Calculated properties

HISS gives V_O in a-In-Ga-Zn-O (In:Ga:Zn = 3:1:1) (30 sampled sites that can trap electrons, Fermi level at the conduction band minimum) (remark: a learned potential made the glass; not checked against measurements) a fraction of sites with thermodynamically stable charge state 0 of 57 % and a fraction of sites with thermodynamically stable charge state +2 of 43 %.
HSE06 (relaxed in HSE06) predicts that V_O in a-Al-Sn-Zn-O (Al:Sn:Zn = 1:2:4) (12 sampled sites that can trap electrons, Fermi level at the conduction band minimum) (remark: a learned potential made the glass; not checked against measurements) has a fraction of sites with thermodynamically stable charge state 0 of 92 % and a fraction of sites with thermodynamically stable charge state +2 of 8 %.
HSE06 (relaxed in HSE06) gives V_O in a-In-Ga-Zn-O (In:Ga:Zn = 1:3:6) (31 sampled sites that can trap electrons, Fermi level at the conduction band minimum) (remark: a learned potential made the glass; not checked against measurements) a fraction of sites with thermodynamically stable charge state 0 of 61 % and a fraction of sites with thermodynamically stable charge state +2 of 39 %.